Simulation summary

ωB97X-D3(BJ) run on gaseous Al(nPr)Cl2, name: dichloro(propyl)aluminium finished: vibrational zero-point energy = 2.649 eV
ωB97X-D3(BJ) run on gaseous ZrH(NHMe)3⁺, doublet, cation of: hydridotris(methylamido)zirconium finished: vibrational zero-point energy = 4.532 eV
ωB97X-D3(BJ) run on gaseous SnCl3(StBu)⁻, doublet, anion of: (tert-butanethiolato)trichlorotin finished: vibrational zero-point energy = 3.463 eV
ωB97X-D3(BJ) run on gaseous CH2=C=O⁻, doublet, anion of: ketene (remark: the ion is at best metastable) finished: vibrational zero-point energy = 0.818 eV, minimum harmonic frequency ω_min = 478 cm^-1, maximum harmonic wavenumber ν̃_max = 3206 cm^-1
ωB97X-D3(BJ) run on gaseous ZrF2(OH)⁻, singlet, anion of: difluoro(hydroxo)zirconium finished: vibrational zero-point energy = 0.400 eV, minimum harmonic frequency ω_min = 80 cm^-1, maximum harmonic wavenumber ν̃_max = 3776 cm^-1
ωB97X-D3(BJ) run on gaseous CH, name: methylidyne finished: vibrational zero-point energy = 0.178 eV, vibrational constant ωe = 2874 cm^-1
ωB97X-D3(BJ) run on gaseous YH⁻, doublet, anion of: yttrium monohydride finished: vibrational zero-point energy = 0.063 eV, vibrational constant ωe = 1016 cm^-1
ωB97X-D3(BJ) run on gaseous Ir(PH3), name: (phosphine)iridium finished: vibrational zero-point energy = 0.745 eV, minimum harmonic frequency ω_min = 369 cm^-1, maximum harmonic wavenumber ν̃_max = 2475 cm^-1
ωB97X-D3(BJ) run on gaseous WCl4Br⁺, singlet, cation of: bromotetrachlorotungsten finished: vibrational zero-point energy = 0.189 eV, minimum harmonic frequency ω_min = 41 cm^-1, maximum harmonic wavenumber ν̃_max = 467 cm^-1
ωB97X-D3(BJ) run on gaseous BiS, name: bismuth monosulfide finished: vibrational zero-point energy = 0.031 eV, vibrational constant ωe = 495 cm^-1
ωB97X-D3(BJ) run on gaseous SiH2(PH3), name: dihydrido(phosphine)silicon finished: vibrational zero-point energy = 1.163 eV, minimum harmonic frequency ω_min = 188 cm^-1, maximum harmonic wavenumber ν̃_max = 2527 cm^-1
ωB97X-D3(BJ) run on gaseous SnH2(AsH3)⁺, doublet, cation of: (arsine)dihydridotin finished: vibrational zero-point energy = 1.032 eV, minimum harmonic frequency ω_min = 78 cm^-1, maximum harmonic wavenumber ν̃_max = 2399 cm^-1
ωB97X-D3(BJ) run on gaseous AlH(iPr)⁻, singlet, anion of: hydrido(isopropyl)aluminium finished: vibrational zero-point energy = 2.633 eV
ωB97X-D3(BJ) run on gaseous Hf(NH2), name: amidohafnium finished: vibrational zero-point energy = 0.630 eV
ωB97X-D3(BJ) run on gaseous InO(OH)⁻, doublet, anion of: hydroxooxoindium finished: vibrational zero-point energy = 0.365 eV
ωB97X-D3(BJ) run on gaseous Nb(OEt)2, name: diethoxoniobium finished: vibrational zero-point energy = 3.835 eV
ωB97X-D3(BJ) run on gaseous MoCl3(PMe3)2, name: trichlorobis(trimethylphosphine)molybdenum finished: vibrational zero-point energy = 6.405 eV
ωB97X-D3(BJ) run on gaseous SnCl(OH)3⁺, doublet, cation of: chlorotrihydroxotin finished: vibrational zero-point energy = 1.120 eV, minimum harmonic frequency ω_min = 105 cm^-1, maximum harmonic wavenumber ν̃_max = 3835 cm^-1
ωB97X-D3(BJ) run on gaseous Ru(CO)4(NH3), name: amminetetracarbonylruthenium finished: vibrational zero-point energy = 1.967 eV
ωB97X-D3(BJ) run on gaseous ZrCl3(acac)⁻, doublet, anion of: (acetylacetonato)trichlorozirconium finished: vibrational zero-point energy = 3.120 eV
ωB97X-D3(BJ) run on gaseous Ru(CNMe)⁺, quartet, cation of: (methyl isocyanide)ruthenium finished: vibrational zero-point energy = 1.297 eV, minimum harmonic frequency ω_min = 148 cm^-1, maximum harmonic wavenumber ν̃_max = 3194 cm^-1
ωB97X-D3(BJ) run on gaseous IF4⁻, singlet, anion of: iodine tetrafluoride finished: vibrational zero-point energy = 0.175 eV, minimum harmonic frequency ω_min = 131 cm^-1, maximum harmonic wavenumber ν̃_max = 524 cm^-1
ωB97X-D3(BJ) run on gaseous InBr3(C2H4)⁺, doublet, cation of: tribromo(ethylene)indium finished: vibrational zero-point energy = 1.521 eV
ωB97X-D3(BJ) run on gaseous SnBr3I⁺, doublet, cation of: tribromoiodotin finished: vibrational zero-point energy = 0.088 eV, minimum harmonic frequency ω_min = 47 cm^-1, maximum harmonic wavenumber ν̃_max = 338 cm^-1